First-principles data

According to DFT-HSE06, ordered Ga2Te2.5Se0.5 in P1, triclinic has a calculated density of 5.287 g/cm³, a nearest-neighbor distance averaged over all atoms of 2.541 Å, an a-axis lattice constant of 7.197 Å, a lattice constant b of 7.228 Å, a lattice parameter c of 7.250 Å and a mean bond length at the Se site for 2-fold coordination of 2.368 Å. At the DFT-r2SCAN level, Rb2Sb2STe3 in P1, triclinic shows a calculated density of 4.167 g/cm³, a nearest-neighbor distance averaged over all atoms of 2.838 Å, an a-axis lattice constant of 6.643 Å, a lattice constant b of 7.075 Å, a lattice parameter c of 7.614 Å and a mean bond length at the Te site for 2-fold coordination of 2.949 Å. At the DFT-HSE06 level, Li3TlKI5 in Cm, monoclinic shows a calculated density of 4.240 g/cm³, a nearest-neighbor distance averaged over all atoms of 2.941 Å, an a-axis lattice constant of 15.62 Å, a lattice constant b of 4.573 Å, a lattice parameter c of 11.11 Å and a conventional unit cell angle β of 117.4 °. At the DFT-PBEsol level, GaAlZn3CdNa2Te8 in P1, triclinic shows a calculated density of 4.833 g/cm³, a nearest-neighbor distance averaged over all atoms of 2.677 Å, an a-axis lattice constant of 7.301 Å, a lattice constant b of 7.617 Å, a lattice parameter c of 9.095 Å and an average distance from the Te site to its first coordination shell of 2.724 Å. According to DFT-r2SCAN, ordered Zn0.5Mg0.5 in R-3m, rhombohedral has a calculated density of 4.040 g/cm³, a nearest-neighbor distance averaged over all atoms of 2.755 Å, an a-axis lattice constant of 3.059 Å, a lattice parameter c of 27.29 Å and a ⟨d⟩ from the Mg site to its 12 NNs of 3.035 Å. According to DFT-PBEsol, NiTaAs in P63/mmc, hexagonal has a calculated density of 12.22 g/cm³, a nearest-neighbor distance averaged over all atoms of 2.396 Å, an a-axis lattice constant of 3.817 Å, a lattice parameter c of 6.775 Å and a ⟨d⟩ from the Ta site to its 12 NNs of 2.780 Å. At the DFT-HSE06 level, InKRb2I3Br in Pm, monoclinic shows a calculated density of 3.532 g/cm³, a nearest-neighbor distance averaged over all atoms of 3.469 Å, an a-axis lattice constant of 8.795 Å, a lattice constant b of 5.047 Å, a lattice parameter c of 8.822 Å and a conventional unit cell angle β of 109.5 °. At the DFT-r2SCAN level, ZnHfAl in I4mm, tetragonal shows a calculated density of 8.865 g/cm³, a nearest-neighbor distance averaged over all atoms of 2.747 Å, an a-axis lattice constant of 3.027 Å, a lattice parameter c of 11.07 Å and a ⟨d⟩ from the Al site to its 12 NNs of 2.873 Å. According to DFT-r2SCAN, VTaSi2 in P2/m, monoclinic has a calculated density of 8.399 g/cm³, a nearest-neighbor distance averaged over all atoms of 2.501 Å, an a-axis lattice constant of 2.815 Å, a lattice constant b of 3.709 Å, a lattice parameter c of 5.619 Å and a conventional unit cell angle β of 103.9 °. At the DFT-r2SCAN level, Sr5CaAs4P2 in Amm2 shows a calculated density of 3.963 g/cm³, a nearest-neighbor distance averaged over all atoms of 2.773 Å, an a-axis lattice constant of 6.134 Å, a lattice constant b of 14.14 Å, a lattice parameter c of 8.116 Å and a mean bond length at the Ca site for 6-fold coordination of 3.065 Å. At the DFT-r2SCAN level, InBAl3Sb5 in Imm2 shows a calculated density of 4.812 g/cm³, a nearest-neighbor distance averaged over all atoms of 2.602 Å, an a-axis lattice constant of 4.269 Å, a lattice constant b of 4.270 Å, a lattice parameter c of 30.87 Å and a ⟨d⟩ from the B site to its 4 NNs of 2.460 Å. At the DFT-r2SCAN level, LuSbS4 in C2/c, monoclinic shows a calculated density of 5.249 g/cm³, a nearest-neighbor distance averaged over all atoms of 2.445 Å, an a-axis lattice constant of 8.771 Å, a lattice constant b of 13.97 Å, a lattice parameter c of 6.203 Å and a conventional unit cell angle β of 135.0 °. According to DFT-r2SCAN, HgK2SiS4 in I-42m, tetragonal has a calculated density of 3.201 g/cm³, a nearest-neighbor distance averaged over all atoms of 2.423 Å, an a-axis lattice constant of 5.594 Å, a lattice parameter c of 14.43 Å and a ⟨d⟩ from the K site to its 4 NNs of 3.043 Å. According to DFT-r2SCAN, rhombohedral lanthanum aluminate in R-3c, rhombohedral has a calculated density of 6.513 g/cm³, a nearest-neighbor distance averaged over all atoms of 2.027 Å, an a-axis lattice constant of 5.368 Å, a lattice parameter c of 13.11 Å and a ⟨d⟩ from the La site to its 6 NNs of 2.604 Å. Experimentally, it has a density of 6.51 g/cm³ (pseudocubic perovskite, single crystal, 298 K) and a = 3.791 Å (perovskite, 298 K, pseudocubic). At the DFT-r2SCAN level, Sc2CdSeTe3 in P1, triclinic shows a calculated density of 4.430 g/cm³, a nearest-neighbor distance averaged over all atoms of 2.686 Å, an a-axis lattice constant of 6.252 Å, a lattice constant b of 6.346 Å, a lattice parameter c of 7.674 Å and a ⟨d⟩ from the Cd site to its 4 NNs of 2.808 Å. According to DFT-r2SCAN, ordered In0.2Ga0.8N in I-4m2, tetragonal has a calculated density of 6.343 g/cm³, a nearest-neighbor distance averaged over all atoms of 1.974 Å, an a-axis lattice constant of 3.242 Å, a lattice parameter c of 23.10 Å and a ⟨d⟩ from the N site to its 4 NNs of 1.992 Å. At the DFT-r2SCAN level, RuSr2BO6 in Fm-3m, cubic (remark: not the ground state) shows a calculated density of 6.133 g/cm³, a nearest-neighbor distance averaged over all atoms of 1.957 Å, an a-axis lattice constant of 7.459 Å and a ⟨d⟩ from the B site to its 6 NNs of 1.760 Å. According to DFT-r2SCAN, CuCo2Nb in Fm-3m, cubic (+1.5% (001) biaxial strain) has a calculated density of 9.274 g/cm³, a nearest-neighbor distance averaged over all atoms of 2.518 Å, a minimum first-shell coordination distance d_min of Nb of 2.518 Å, a longest Nb–neighbour distance in the first coordination sphere of 2.518 Å and a strain perpendicular to the (001) plane of -2.128 %. At the DFT-r2SCAN level, Cu3Ni in Pmmm, orthorhombic shows a calculated density of 9.301 g/cm³, a nearest-neighbor distance averaged over all atoms of 2.491 Å, an a-axis lattice constant of 2.518 Å, a lattice constant b of 3.511 Å, a lattice parameter c of 5.036 Å and a shortest distance between nickel and a neighbouring atom of 2.491 Å. According to DFT-r2SCAN, CGe2 in I41/amd, tetragonal has a calculated density of 5.724 g/cm³, a nearest-neighbor distance averaged over all atoms of 2.053 Å, an a-axis lattice constant of 3.480 Å, a lattice parameter c of 15.07 Å and a ⟨d⟩ from the C site to its 4 NNs of 2.053 Å. At the DFT-HSE06 level, Ba3Mg2Cu2P4 in P-3m1 shows a calculated density of 4.444 g/cm³, a nearest-neighbor distance averaged over all atoms of 2.744 Å, an a-axis lattice constant of 4.297 Å, a lattice parameter c of 16.63 Å and an average distance from the P site to its first coordination shell of 2.553 Å. At the DFT-r2SCAN level, Sr2BaSiO5 in Fmmm, orthorhombic shows a calculated density of 5.119 g/cm³, a nearest-neighbor distance averaged over all atoms of 2.067 Å, an a-axis lattice constant of 9.890 Å, a lattice constant b of 10.05 Å, a lattice parameter c of 10.99 Å and a mean bond length at the Ba site for 8-fold coordination of 2.725 Å. According to DFT-r2SCAN, PtCo4 in Immm, orthorhombic has a calculated density of 12.05 g/cm³, a nearest-neighbor distance averaged over all atoms of 2.447 Å, an a-axis lattice constant of 2.622 Å, a lattice constant b of 3.477 Å, a lattice parameter c of 13.02 Å and a ⟨d⟩ from the Pt site to its 12 NNs of 2.626 Å. According to DFT-HSE06, TaLaCa2O6 in R-3, rhombohedral has a calculated density of 5.709 g/cm³, a nearest-neighbor distance averaged over all atoms of 2.103 Å, an a-axis lattice constant of 5.915 Å, a lattice parameter c of 14.29 Å and a ⟨d⟩ from the Ca site to its 3 NNs of 2.318 Å. At the DFT-PBEsol level, MnKSe2 in I-4m2, tetragonal shows a calculated density of 4.129 g/cm³, a nearest-neighbor distance averaged over all atoms of 2.640 Å, an a-axis lattice constant of 3.879 Å and a ⟨d⟩ from the Se site to its 2 NNs of 2.396 Å. At the DFT-PBEsol level, Gd6As2PSb3 in C2/m shows a calculated density of 7.794 g/cm³, a nearest-neighbor distance averaged over all atoms of 2.925 Å, an a-axis lattice constant of 7.260 Å, a lattice constant b of 12.57 Å, a lattice parameter c of 7.362 Å and a conventional unit cell angle β of 109.2 °. At the DFT-r2SCAN level, Al4AsBi3 in P-43m, cubic shows a calculated density of 5.673 g/cm³, a nearest-neighbor distance averaged over all atoms of 2.609 Å, an a-axis lattice constant of 6.189 Å and a ⟨d⟩ from the Al site to its 4 NNs of 2.682 Å. According to DFT-r2SCAN, pyrite-type germanium dioxide has a calculated density of 6.720 g/cm³, a nearest-neighbor distance averaged over all atoms of 1.918 Å, an a-axis lattice constant of 4.694 Å and a mean bond length at the Ge site for 6-fold coordination of 1.918 Å. Experiment gives GeO2 (tetragonal, P42/mnm) a density of 6.24 g/cm³. According to DFT-r2SCAN, BeCu2SiSe4 in I-42m has a calculated density of 5.056 g/cm³, a nearest-neighbor distance averaged over all atoms of 2.311 Å, an a-axis lattice constant of 5.312 Å, a lattice parameter c of 11.18 Å and a ⟨d⟩ from the Si site to its 4 NNs of 2.318 Å. At the DFT-r2SCAN level, NiRuW2 in I4/mmm, tetragonal shows a calculated density of 15.74 g/cm³, a nearest-neighbor distance averaged over all atoms of 2.698 Å, an a-axis lattice constant of 3.820 Å, a lattice parameter c of 7.623 Å and a ⟨d⟩ from the Ni site to its 12 NNs of 2.699 Å. At the DFT-r2SCAN level, Ga3PAs2 in Cmc21, orthorhombic shows a calculated density of 4.937 g/cm³, a nearest-neighbor distance averaged over all atoms of 2.391 Å, an a-axis lattice constant of 11.82 Å, a lattice constant b of 6.827 Å, a lattice parameter c of 6.500 Å and a ⟨d⟩ from the Ga site to its 4 NNs of 2.422 Å. According to DFT-r2SCAN, ZrLiNO in P-6m2, hexagonal has a calculated density of 4.361 g/cm³, a nearest-neighbor distance averaged over all atoms of 2.107 Å, an a-axis lattice constant of 3.650 Å, a lattice parameter c of 4.231 Å and a ⟨d⟩ from the Zr site to its 5 NNs of 2.111 Å.